Simulation summary

Nb3Mo3AgAl (space group Pmm2, #25) by PET-OMat-S (machine-learned potential) => enthalpy of formation 0.06 eV atom⁻¹
ZrWNb2N4 (space group P3m1) by MACE-MPA-0 (machine-learned potential) => bulk modulus B 292 GPa
NbCo4Al (space group F-43m), +0.75% uniaxial strain along [001] by DFT (r2SCAN) => calculated density 8.270 g/cm3, mean nearest-neighbour (NN) spacing 2.438 Å, shortest Co–neighbor distance in the first coordination shell 2.295 Å, distance from Co to its farthest first-shell neighbor 2.355 Å, mean strain normal to the load axis -0.257 %
Hf3S3Se2Te (space group P3m1, #156) by PET-MAD-S 1.6 (machine-learned potential) (remark: doubtful: it includes the strain energy of another functional's geometry) => enthalpy of formation -1.59 eV atom⁻¹
hexagonal Li3P (space group P6_3/mmc, #194) by DFT-PBEsol => enthalpy of formation -0.71 eV atom⁻¹
VAu4 (space group I4/mmm), -1.5% biaxial strain in the (001) plane by DFT (r2SCAN) => (001) out-of-plane strain 2.490 %
Rh2Zn4GeSi (space group P-6m2) by MACE-MPA-0 (machine-learned potential) => bulk modulus B 130 GPa
corundum-type V2O3 (space group R-3c, #167), -1.2% biaxial strain parallel to (10-10) by DFT-PBEsol => net magnetic moment μ 0.43 μB per atom